First-principles data

Q: What does DFT-r2SCAN give for Ni2Pt2Rh5 [C2/m, No. 12]?
A: The nickel 3d density of states at the Fermi energy per eV per nickel atom is 0.90, the rhodium 4d density of states at the Fermi energy per eV per rhodium atom is 1.17 and the platinum 5d density of states at the Fermi energy per eV per platinum atom is 0.67.

Q: What does DFT-r2SCAN give for CaIrMnSi2 [I-4m2, No. 119]?
A: The calcium 3d density of states at the Fermi energy per eV per calcium atom is 0.21, the manganese 3d density of states at the Fermi energy per eV per manganese atom is 0.36, the iridium 5d density of states at the Fermi energy per eV per iridium atom is 0.28 and the silicon 3p density of states at the Fermi energy per eV per silicon atom is 0.16.

Q: What does DFT-r2SCAN give for Ba2CmReO6 [Fm-3m, No. 225]?
A: The barium 5d density of states at the Fermi energy per eV per barium atom is 0.089, the N_6d(EF) of curium in states/(eV·Cm atom) is 0.052, the N_5f(EF) of curium in states/(eV·Cm atom) is 0.13, the rhenium 5d density of states at the Fermi energy per eV per rhenium atom is 2.21 and the oxygen 2p density of states at the Fermi energy per eV per oxygen atom is 0.20.

Q: What does DFT-r2SCAN give for Ge2Pd2Th [I4/mmm, No. 139]?
A: The thorium 6d density of states at the Fermi energy per eV per thorium atom is 0.54, the thorium 5f density of states at the Fermi energy per eV per thorium atom is 0.27, the palladium 4d density of states at the Fermi energy per eV per palladium atom is 0.25, the germanium 4s density of states at the Fermi energy per eV per germanium atom is 0.043 and the germanium 4p density of states at the Fermi energy per eV per germanium atom is 0.28.

Task: estimate the DFT-r2SCAN result for GaPtZr6 [Pm-3, No. 200].
Answer: zirconium 4d density of states at the Fermi energy per eV per zirconium atom 1.27, platinum 5d density of states at the Fermi energy per eV per platinum atom 0.23, gallium 4s density of states at the Fermi energy per eV per gallium atom 0.038 and gallium 4p density of states at the Fermi energy per eV per gallium atom 0.17

Task: estimate the DFT-r2SCAN result for Ga2La8Pt [C2/m, No. 12].
Answer: lanthanum 5d density of states at the Fermi energy per eV per lanthanum atom 0.78, lanthanum 4f density of states at the Fermi energy per eV per lanthanum atom 0.095, platinum 5d density of states at the Fermi energy per eV per platinum atom 0.19, gallium 4s density of states at the Fermi energy per eV per gallium atom 0.023 and gallium 4p density of states at the Fermi energy per eV per gallium atom 0.23

Task: estimate the DFT-r2SCAN result for Ge3LaV [P63/mmc, No. 194].
Answer: lanthanum 5d density of states at the Fermi energy per eV per lanthanum atom 0.048, lanthanum 4f density of states at the Fermi energy per eV per lanthanum atom 0.019, vanadium 3d density of states at the Fermi energy per eV per vanadium atom 0.38, germanium 4s density of states at the Fermi energy per eV per germanium atom 0.001 and germanium 4p density of states at the Fermi energy per eV per germanium atom 0.050

Q: What does DFT-r2SCAN give for Ta2MnRu3 [P4/mmm]?
A: The tantalum 5d density of states at the Fermi energy per eV per tantalum atom is 0.27, the manganese 3d density of states at the Fermi energy per eV per manganese atom is 0.15 and the ruthenium 4d density of states at the Fermi energy per eV per ruthenium atom is 0.30.

Q: What does DFT-r2SCAN give for Sc3Zr3FeSb2 [P-62m]?
A: The scandium 3d density of states at the Fermi energy per eV per scandium atom is 0.70, the zirconium 4d density of states at the Fermi energy per eV per zirconium atom is 0.90, the iron 3d density of states at the Fermi energy per eV per iron atom is 0.36, the antimony 5s density of states at the Fermi energy per eV per antimony atom is 0.003 and the antimony 5p density of states at the Fermi energy per eV per antimony atom is 0.10.

Q: What does DFT-r2SCAN give for GaHf3Mn2 [P4/mmm, No. 123]?
A: The hafnium 5d density of states at the Fermi energy per eV per hafnium atom is 0.30, the manganese 3d density of states at the Fermi energy per eV per manganese atom is 0.72, the gallium 4s density of states at the Fermi energy per eV per gallium atom is 0.006 and the gallium 4p density of states at the Fermi energy per eV per gallium atom is 0.25.

Q: What does DFT-r2SCAN give for Cu2NbSi4Ti [P4mm, No. 99]?
A: The titanium 3d density of states at the Fermi energy per eV per titanium atom is 0.49, the niobium 4d density of states at the Fermi energy per eV per niobium atom is 0.39, the copper 3d density of states at the Fermi energy per eV per copper atom is 0.045 and the silicon 3p density of states at the Fermi energy per eV per silicon atom is 0.091.

Q: What does DFT-r2SCAN give for Mg4S8Y3 [C2/m, No. 12]?
A: The yttrium 4d density of states at the Fermi energy per eV per yttrium atom is 0.62 and the sulfur 3p density of states at the Fermi energy per eV per sulfur atom is 0.019.

Q: What does DFT-r2SCAN give for CaLaMg4Pt2 [Amm2]?
A: The calcium 3d density of states at the Fermi energy per eV per calcium atom is 0.54, the lanthanum 5d density of states at the Fermi energy per eV per lanthanum atom is 1.24, the lanthanum 4f density of states at the Fermi energy per eV per lanthanum atom is 0.15 and the platinum 5d density of states at the Fermi energy per eV per platinum atom is 0.16.

Task: estimate the DFT-r2SCAN result for Ga2Pd6Sb [P-62m, No. 189].
Answer: palladium 4d density of states at the Fermi energy per eV per palladium atom 0.22, gallium 4s density of states at the Fermi energy per eV per gallium atom 0.096, gallium 4p density of states at the Fermi energy per eV per gallium atom 0.32, antimony 5s density of states at the Fermi energy per eV per antimony atom 0.078 and antimony 5p density of states at the Fermi energy per eV per antimony atom 0.50

Q: What does DFT-r2SCAN give for As2BaNi4 [Cmmm, No. 65]?
A: The barium 5d density of states at the Fermi energy per eV per barium atom is 0.28, the nickel 3d density of states at the Fermi energy per eV per nickel atom is 0.98, the arsenic 4s density of states at the Fermi energy per eV per arsenic atom is 0.024 and the arsenic 4p density of states at the Fermi energy per eV per arsenic atom is 0.41.

Task: estimate the DFT-r2SCAN result for BaPt2Sb2 [P4/nmm].
Answer: barium 5d density of states at the Fermi energy per eV per barium atom 0.49, platinum 5d density of states at the Fermi energy per eV per platinum atom 0.42, antimony 5s density of states at the Fermi energy per eV per antimony atom 0.075 and antimony 5p density of states at the Fermi energy per eV per antimony atom 0.52